r2SCAN+D3(BJ) predicts that a sheet of WMoSSe3 (P21/m) (1 layer) (remark: doubtful) has an electron affinity of 4.03 eV.
LDA gives a (101)-oriented surface of strontium hydride fluoride (#129) (13.3 Å thin film) an electron affinity of 2.17 eV.
HSE06 gives a (11$\bar{2}$0)-oriented surface of CdHg$_{3}$ZnTe$_{5}$ (#160) (6.8 Å thin film) an electron affinity of 3.75 eV.
LDA+U predicts that a (11$\bar{2}$0)-oriented surface of BaMnWO$_{6}$ (#149) (5.1 Å thin film) has an electron affinity of 5.18 eV.
PBEsol gives a (010)-oriented surface of SrVO$_{3}$ (#11) (4.0 Å thin film) an electron affinity of 2.15 eV.
optB88-vdW gives an isolated sheet of Hf$_{2}$SnS$_{6}$ (#162) (N = 2 layers) an electron affinity of 6.16 eV.
TASK predicts that a (010)-oriented surface of ytterbium(II) bromide (#58) (13.5 Å thin film) (remark: 4f levels left out) has an electron affinity of 1.10 eV.
PBEsol gives a (100)-oriented surface of SnHg$_{3}$S$_{4}$ (#121) (6.0 Å thin film) an electron affinity of 4.13 eV.